crystal & space group & system & method & result \\
\hline
Ru2As3P & Pm, no. 6 & - & DFT-r2SCAN & bulk/shear modulus ratio 1.36; longitudinal speed of sound 6.59 km/s; transverse wave speed c_T 4.02 km/s; average elastic wave velocity v_m 4.44 km/s; θ_Debye 521 K; minimum lattice thermal conductivity 1.3 W/(m K) \\
V3MnRu4 & Pmmm & 99Ru Mössbauer spectrum & DFT-r2SCAN & mean isomer shift δ with respect to metallic ruthenium 0.02 mm/s \\
K2TiH2F8 & P21/c & - & r2SCAN shifted to the HSE06 gap & n_b(589 nm) 1.43; n at 589 nm along the indicatrix axis 6° from the crystallographic c axis 1.45; index of refraction at 589 nm approximately perpendicular to the bc-plane 1.47 \\
YScCuAg & P4mm, no. 99 & - & DFT-r2SCAN & occupation n_4d per Ag atom 9.7; centre of gravity of the occupied Ag 4d states with respect to the Fermi energy -5.34 eV \\
Pd4SnSb & Pnma, no. 62 & - & DFT-r2SCAN & NN Pd–Sn separation 2.62 angstrom; NN Pd–Sb separation 2.65 angstrom \\
(H3O)C2O2Cl2F·5H2O & P-1, no. 2 & - & r2SCAN+rVV10 & effective mass of electrons at an angle of 8° to the crystallographic c axis 3.6 m0; effective mass of electrons at an angle of 21° to the normal of the (100) plane 11 m0; electron effective mass at 6° from the normal to the ac plane 32 m0 \\
AgIn(SeO4)2 & R-3, no. 148 & - & DFT-r2SCAN & conduction-band effective mass parallel to the ab plane 0.37 m0; effective electron mass in the c direction 0.42 m0 \\
BaAlBi2 & P4/nmm & - & r2SCAN+rVV10 & Ba 5d projected DOS at the Fermi level (states/eV per Ba atom) 0.16; Al 3p projected DOS at the Fermi level (states/eV per Al atom) 0.15; Bi 6s projected DOS at the Fermi level (states/eV per Bi atom) 0.014; Bi 6p projected DOS at the Fermi level (states/eV per Bi atom) 0.60 \\
ZnRhF6 & R-3 & - & DFT-r2SCAN & on-site magnetic moment m_Rh 0.58 Bohr magnetons; on-site magnetic moment m_F 0.04 Bohr magnetons \\
VCoPdPt & I-4m2 & - & DFT-r2SCAN & EFG V_zz (V) -0.04 ×10²¹ V/m²; EFG V_zz (Co) 4.25 ×10²¹ V/m²; asymmetry parameter of the electric field gradient at Co 0.00; size of the Co NMR quadrupolar coupling C_Q 43.2 MHz; highest NQR transition frequency for Co 9.25 MHz; EFG V_zz (Pd) -6.91 ×10²¹ V/m² \\
HfZrCSe & P6_3mc, no. 186 & - & DFT-r2SCAN & V/N 16.2 Å³/atom \\
RbAgYBr5 & C2/c, no. 15 & - & r2SCAN+rVV10 shifted to the HSE06 gap & photon energy hν at the 1 per micron onset of direct absorption 4.48 eV; theoretical onset energy in excess of the band gap E_g 0.23 eV; photon energy hν at the 10 per micron onset of direct absorption 4.80 eV; direct contribution to the absorption coefficient at 589 nm 0.00 per μm; ideal PCE at 0.5 μm absorber thickness (direct transitions only) 0.0 % \\
MoF3 & R-3c, no. 167 & - & r2SCAN+U & mean Mo Bader volume 12.8 Å³; mean F Bader volume 14.7 Å³ \\
Pt3Cu7 & C2/m, no. 12 & - & DFT-r2SCAN & formation enthalpy -0.15 eV/atom \\
TaCoPd & C2/m, no. 12 & - & DFT-r2SCAN & EFG V_zz (Ta) 7.34 ×10²¹ V/m²; asymmetry parameter of the electric field gradient at Ta 0.29; size of the Ta NMR quadrupolar coupling C_Q 563 MHz; highest NQR transition frequency for Ta 120 MHz; EFG V_zz (Co) -0.57 ×10²¹ V/m²; asymmetry parameter of the electric field gradient at Co 0.22 \\
Sr2InGaSe5 & Cmc21 & - & r2SCAN+SOC & band gap E_g including spin-orbit coupling (r2SCAN) 1.48 eV \\
Ca4CuAl3 & Pmm2, no. 25 & - & DFT-r2SCAN & ε_2^inter(3 eV) 4.3; ε_2^inter(5 eV) 4.8 \\
C12H26N2O10 & P-1, no. 2 & - & r2SCAN+rVV10 & NN H–O separation 0.99 angstrom; NN H–N separation 1.02 angstrom; NN C–H separation 1.09 angstrom; NN C–O separation 1.23 angstrom \\
Ru5Al6Ge & Immm, no. 71 & - & DFT-r2SCAN & mean net atomic charge of Ru from Bader analysis -2.28 e; mean net atomic charge of Al from Bader analysis 2.04 e; mean net atomic charge of Ge from Bader analysis -0.81 e \\
Ba5AsI5 & C2/m, no. 12 & - & r2SCAN+rVV10 & DOS(E_F) (with SOC) 0.44 per eV per atom \\
Ba2Cu6As5 & I4/mmm, no. 139 & - & DFT-r2SCAN & mean Ba Bader volume 26.0 Å³; mean Cu Bader volume 13.9 Å³; mean As Bader volume 24.0 Å³ \\
BaIr2GeP & I4mm & 193Ir Mössbauer spectrum & DFT-r2SCAN & Ir Mössbauer isomer shift with respect to iridium metal -0.47 mm/s \\
LiAcPt2In & I-4m2, no. 119 & - & DFT-r2SCAN & occupation n_6d per Ac atom 2.1; centre of gravity of the occupied Ac 6d states with respect to the Fermi energy -3.16 eV; occupation n_5f per Ac atom 0.5; centre of gravity of the occupied Ac 5f states with respect to the Fermi energy -2.87 eV; occupation n_5d per Pt atom 9.1; centre of gravity of the occupied Pt 5d states with respect to the Fermi energy -3.16 eV \\
CaCrNiP2 & I-4m2 & - & DFT-r2SCAN & volume magnetization μ_0M 0.28 T; degree of spin polarisation at the Fermi energy 68 % \\